{"compound": "KLaAl8", "space_group": "C2/m", "method": "DFT (PBE)", "lattice parameter along the a axis [angstrom]": 12.19, "unit-cell parameter b [angstrom]": 4.431, "lattice constant c [angstrom]": 8.866, "mass per unit volume [g/cm3]": 2.947, "average distance from each atom to its closest neighbor [angstrom]": 2.787, "conventional unit-cell parameter β [deg]": 112.0}
{"compound": "TaMo2ReS8", "space_group": "Pmm2", "system": "Cl substitutional on S (next to 1 Mo and 2 Ta), 1 in 16", "method": "r2SCAN+D3(BJ)", "lattice parameter along the a axis [angstrom]": 3.233, "unit-cell parameter b [angstrom]": 12.06, "lattice constant c [angstrom]": 5.552, "average nearest-neighbor distance at the 3-coordinate dopant site [angstrom]": 2.497, "relative change in volume per atom [%]": 0.537}
{"compound": "HfTaCN", "space_group": "R3m", "method": "DFT (PBEsol)", "lattice parameter along the a axis [angstrom]": 3.163, "lattice constant c [angstrom]": 15.54}
{"compound": "HfTa2C3", "space_group": "I4/mmm", "method": "DFT (PBEsol)", "lattice parameter along the a axis [angstrom]": 3.175, "lattice constant c [angstrom]": 13.46}
{"compound": "FeSi-type PtAl", "system": "Cd substitutional on Al, 1 in 16", "method": "DFT (PBEsol)", "lattice parameter along the a axis [angstrom]": 4.886, "average nearest-neighbor distance at the 7-coordinate dopant site [angstrom]": 2.727, "relative change in volume per atom [%]": 1.377}
{"compound": "cadmium sulfide", "space_group": "I-4m2", "system": "under -0.5% of biaxial strain in the (001) plane", "method": "DFT (PBE)", "lattice parameter along the a axis [angstrom]": 4.174, "lattice constant c [angstrom]": 5.974}
{"compound": "fcc copper", "measured": "a = 3.62 Å (fcc, 300 K), density 8.94 g/cm³ (ccp, 293 K)", "method": "DFT (PBEsol)", "lattice parameter along the a axis [angstrom]": 3.577, "mass per unit volume [g/cm3]": 9.223, "average distance from each atom to its closest neighbor [angstrom]": 2.529, "shortest interatomic contact [angstrom]": 2.529}
{"compound": "C15 Laves phase BaPd2", "measured": "a = 7.937 Å (MgCu2 type)", "method": "r2SCAN meta-GGA", "lattice parameter along the a axis [angstrom]": 8.018}
{"compound": "Cd2ZnTe3", "space_group": "P3m1", "system": "Mg substitutional on Zn, 1 in 4", "method": "DFT (PBE)", "lattice parameter along the a axis [angstrom]": 4.600, "lattice constant c [angstrom]": 11.28, "average nearest-neighbor distance at the 4-coordinate dopant site [angstrom]": 2.840, "relative change in volume per atom [%]": 1.187}
{"compound": "Ta2Se", "space_group": "P4/nmm", "system": "Br substitutional on Se, 1 in 8", "method": "r2SCAN+D3(BJ)", "lattice parameter along the a axis [angstrom]": 3.347, "lattice constant c [angstrom]": 10.44, "average nearest-neighbor distance at the 5-coordinate dopant site [angstrom]": 3.117, "relative change in volume per atom [%]": 4.032}
{"compound": "Ga2PSb", "space_group": "R3m", "system": "S substitutional on P (site 1 of 2), 12.5% S", "method": "DFT (PBE)", "lattice parameter along the a axis [angstrom]": 4.180, "lattice constant c [angstrom]": 40.63, "average nearest-neighbor distance at the 4-coordinate dopant site [angstrom]": 2.570, "relative change in volume per atom [%]": 1.292}
{"compound": "BiSbTe3", "system": "free-standing 2D crystal", "method": "DFT (PBEsol)", "lattice parameter along the a axis [angstrom]": 4.279, "unit-cell parameter b [angstrom]": 7.435, "height difference Δz between the highest and lowest atoms [angstrom]": 7.458}
{"compound": "Zn2GaAl3O8", "space_group": "R-3m", "method": "DFT (PBE)", "lattice parameter along the a axis [angstrom]": 5.811, "lattice constant c [angstrom]": 14.40}
{"compound": "SrCd2PAs", "space_group": "P4mm", "system": "Au substituting for Cd, 1 in 12", "method": "r2SCAN meta-GGA", "lattice parameter along the a axis [angstrom]": 4.382, "lattice constant c [angstrom]": 7.233, "average nearest-neighbor distance at the 8-coordinate dopant site [angstrom]": 3.077, "relative change in volume per atom [%]": -0.723}
{"compound": "Sr2TiRuO6", "space_group": "I4/m", "system": "F substitutional on O (6-fold site), 8.33% F", "method": "DFT (PBEsol)", "lattice parameter along the a axis [angstrom]": 5.507, "lattice constant c [angstrom]": 7.902, "average nearest-neighbor distance at the 2-coordinate dopant site [angstrom]": 2.084, "relative change in volume per atom [%]": 1.151}
{"compound": "LiAg2", "space_group": "P-3m1", "method": "DFT (PBE)", "lattice parameter along the a axis [angstrom]": 2.925, "lattice constant c [angstrom]": 6.858, "mass per unit volume [g/cm3]": 7.277, "average distance from each atom to its closest neighbor [angstrom]": 2.776, "shortest interatomic contact [angstrom]": 2.776}